Simulation summary

With DFT (PBE), we obtain for LiPbN (space group P42/mmc) a compression modulus of 59 GPa.
With HSE06@PBE, we obtain for Cd2ZnTe3 (space group I-4m2) a theoretical lowest direct band-gap energy E_dir of 1.612 eV.
With MACE-MPA-0 (machine-learned potential), we obtain for Ga2AlP2As (space group P3m1) an E_f of -0.47 eV/atom.
Calculations on In2GaAlP4 (space group R3m) with DFT (PBE) yield a lattice parameter a of 4.051 Å, a lattice parameter c of 39.79 Å, a D_calc of 3.967 g cm⁻³ and a mean NN distance of 2.430 Å.
With PET-MAD-S 1.6 (machine-learned potential), we obtain for Ag5Bi3Sb4 (space group Pmm2) (remark: without LO-TO splitting) a highest Γ-point phonon frequency of 141 1/cm.
Calculations on Mo2SSe2Te (space group P21/m) (+2.4% biaxial strain in the (001) plane) with HSE06@PBE yield a theoretical lowest direct band-gap energy E_dir of 1.660 eV.
Calculations on RhAl (space group R-3m) with DFT (r2SCAN) yield a density of states N(E) averaged over approximately E_F ± 0.2 eV of 0.655 states/eV per atom, a Fermi-surface average of v_F of 5.658 10⁵ m/s, a polycrystalline shear modulus in the Voigt-Reuss-Hill approximation of 75.54 GPa, a Young's modulus (Voigt–Reuss–Hill average) of 200.0 GPa, a relative energy vs. the P3m1 polymorph of -332.9 meV per atom and a ν (Hill average) of 0.324.
With DFT (r2SCAN), we obtain for RbAu4In2 (space group I4/mcm) (+1.6% uniaxial strain along [001]) (remark: doubtful) a density of states N(E) averaged over approximately E_F ± 0.4 eV of 0.350 states/eV per atom and a total energy per atom referenced to zero strain of 2.223 meV per atom.